Calculations on Cu$_{2}$Al (C2/m, monoclinic) with PET-MAD-S 1.6 (machine-learned potential) yield an atomic volume of 12.5 A^3/atom.

Calculations on Na$_{4}$AgI$_{5}$ (Immm, orthorhombic) with r²SCAN (remark: without LO-TO splitting) yield a top zone-centre optical mode of 164 1/cm.

With MS2, we obtain for ReMo$_{2}$Mn (F-43m, cubic) (remark: not the ground state) a density of states within about 0.2 eV of the Fermi energy of 0.644 states/eV per atom, a Fermi-surface average of v$_{F}$ of 2.824 10⁵ m/s, a spin polarization near the Fermi level of 33.70 % and a maximum atom-resolved spin moment of 2.700 Bohr magnetons.

With HSE06, we obtain for La$_{2}$RhAu (R3m, rhombohedral) a density of states within about 0.2 eV of the Fermi energy of 0.449 states/eV per atom and a Fermi-surface average of v$_{F}$ of 3.881 10⁵ m/s.

Calculations on D022 VAl3 (I4/mmm) (+4.5% shear strain between [100] and [001]) with PET-OMat-S (machine-learned potential) (remark: without LO-TO splitting) yield a top zone-centre optical mode of 386 1/cm.

With HSE06, we obtain for LiZnH$_{3}$ (R-3c, rhombohedral) a shear sound speed (polycrystalline) of 2.672 km s⁻¹ and an elastic-constant Debye temperature T$_{D}$ of 414.5 K.

Calculations on δ-AuSn with PBEsol yield a density of states within about 0.2 eV of the Fermi energy of 0.328 states/eV per atom, a Fermi-surface average of v$_{F}$ of 11.51 10⁵ m/s, a directionally averaged bare plasma frequency of 7.385 eV, a Drude plasma frequency for light polarized in the basal plane of 7.612 eV, an intraband plasma frequency ω$_{p}$ (E ∥ c) of 6.909 eV and a ⟨ρλ⟩ (orientational average) of 10.83 10⁻¹⁶ Ω m².

Calculations on Cd4SSe3 (Pm) (+0.8% biaxial strain in the (001) plane) with Stillinger-Weber (force field) yield a strain energy E$_{s}$ of 1.254 meV per atom and a mean biaxial stress (tension positive) of 0.909 GPa.